DFT results

- Sc₃Pb (space group No. 139), (100) face, 4.3 Å thick: PET-MAD-S 1.6 (machine-learned potential) surface energy 1.16 J/m²
- Pb5S3SeTe (space group R3m), (11-20) surface, 4.3 Å film: PW91 theoretical E_gap 1.63 eV
- GaAlO₃ (space group No. 148), (0001) face, 13.4 Å thick: PBE0@PBE conduction band minimum below the vacuum level 2.16 eV
- Mg₂CdO₃ (space group No. 164), (10-10) face, 5.4 Å thick: DFT (r2SCAN) ionisation energy 2.68 eV